{"formula": "wurtzite AlN with Ca on 16.7% of the cation sites and Ti on 16.7% of the cation sites", "case": "(0001) film at -2% biaxial strain, one quasi-random Al32Ca8Ti8N48 cell", "xc": "PBEsol", "remark": "not checked against measurements", "longitudinal sound speed along c at open circuit [km/s]": 9.02}
{"formula": "silicon (Si)", "case": "(Niᵢ + N(Si)) complex, charge +1, atom: N with 3 Si at 1.88 to 1.93 Å and 1 Ni at 1.93 Å, part of the defect", "xc": "r2SCAN ΔSCF", "remark": "such values missed their lab check; one k-point can split like atoms by about 0.3 eV; less sure, as charge may have moved towards the hole", "core-level N 1s binding-energy shift (relative to N on Si's site at charge -1) [eV]": 1.46, "final-state (screening) part of the N 1s shift (relative to N on Si's site at charge -1) [eV]": -0.27}